First-principles data

DFT-r2SCAN gives Ge4Mo2Si2Ti [C2, monoclinic] a ΔH_f of -0.25 eV per atom.

BEEF-vdW predicts that a (100) film of YTe2 (about 11 Å thick, with Se for the outermost Te) (remark: doubtful) has a DOS within ~0.2 eV of E_F of 0.394 states/eV per atom.

DFT-HSE06 gives Co2Ga3Sc [Cmcm, orthorhombic] a ΔH_f of -0.25 eV per atom.

DFT-r2SCAN predicts that C4SiTi2W [P3m1, trigonal] has a ΔH_f of -0.08 eV per atom.

rVV10 gives a sheet of HfZrVS6 [P312] (2 layers) a nearest-neighbor distance averaged over all atoms of 2.455 angstrom, a height difference Δz between the highest and lowest atoms of 8.636 angstrom and an avg. interlayer spacing of 5.741 angstrom.

r²SCAN+D3(BJ)-ATM predicts that AuIn4Pd [P4/mmm, tetragonal] has a DOS within ~0.2 eV of E_F of 0.324 states/eV per atom.

DFT-HSE06 predicts that the neutral V(N) defect (site 6 of 6) in GaIn2N6Sc3 [Amm2, orthorhombic] (calculated in a cell of 24 atoms) has a computed largest energy gap near the Fermi level of 0.858 eV and a computed energy gap between occupied and unoccupied states of 0.000 eV.

SevenNet-0+D3(BJ) (machine-learned potential) gives Hf2S10Ti2Zr [C2/m, monoclinic] a B_0 of 46 GPa.

DFT-HSE06 predicts that the (110) surface of Pd4Ti [I4/m, tetragonal] (thickness t = 13.1 Å) (remark: doubtful: it includes the strain energy of another functional's geometry) has an E_surf of 1.59 J m⁻².

r²SCAN+rVV10 gives a two-dimensional (2D) nanosheet of GePdS3 [Cmc21, orthorhombic] (layer count 3) a nearest-neighbor distance averaged over all atoms of 2.257 angstrom.

GAM predicts that the (010) surface of Au2PRbSe4 [I222, orthorhombic] (thickness t = 12.0 Å) (remark: doubtful: it includes the strain energy of another functional's geometry) has an E_surf of 0.09 J m⁻².

CAM-B3LYP predicts that the Se(S) defect (site 1 of 2) in AlGaS3 [R32, rhombohedral] (1 out of 24) has a computed largest energy gap near the Fermi level of 5.113 eV and a computed energy gap between occupied and unoccupied states of 5.113 eV.

DFT-PBEsol predicts that the (100) surface of Ge5Y2 [Pmmn, orthorhombic] (thickness t = 5.8 Å) has an E_surf of 1.22 J m⁻².

DFT-r2SCAN predicts that the Se(Br) defect (3-fold site) in Br5Cs3Li2 [Cm, monoclinic] (1 out of 15) has a ΔE_sub of 2.73 eV.

DFT (LDA) predicts that the neutral V(Sc) defect (site 2 of 3) in AsSc5Se4 [Immm, orthorhombic] (pure-element reservoirs, 30-atom supercell) (remark: doubtful: it includes the strain energy of another functional's geometry) has a defect formation enthalpy ΔH_f of 1.08 eV.

DFT-PBEsol predicts that Ge2K2O7Pb2 [P-3, trigonal] has a ΔH_f of -1.67 eV per atom.

DFT-PBEsol predicts that the (010) surface of CsLiCd3O4 [Cm] (5.6 Å film) has an E_surf of 0.74 J m⁻².

When HfSiO4 (amorphous) is measured, the band gap is 6.0 eV. vdW-DF-C09 gives zircon-type hafnium silicate a computed largest energy gap near the Fermi level of 5.248 eV and a computed energy gap between occupied and unoccupied states of 5.248 eV.

DFT-PBEsol predicts that BaVAs2O8 [C2/m] has a magnetic moment per atom of 0.08 Bohr magnetons per atom.

DFT-r2SCAN gives InMg2Y3 [P-3m1, trigonal] an a of 5.346 angstrom and a c-axis length of 6.557 angstrom.

DFT-PBEsol predicts that the (100) surface of MgO4Zn3 [C2/m, monoclinic] (thickness t = 11.0 Å) has an ionization energy of 5.95 eV.

PBEsol+DMFT gives Cu3Au-type MnNi3 a largest lasting magnetic moment of any d shell in the paramagnetic regime of 3.439 μ_B and a largest instantaneous d-electron local moment of 3.619 μ_B.

r²SCAN-L predicts that SnPb5SeTeS4 [Pm] (remark: doubtful: it includes the strain energy of another functional's geometry) has a ΔH_f of -0.60 eV per atom.

DFT-PBEsol predicts that BiCo2Cu2In2Sb [Pm, monoclinic] has a ΔH_f of 0.09 eV per atom.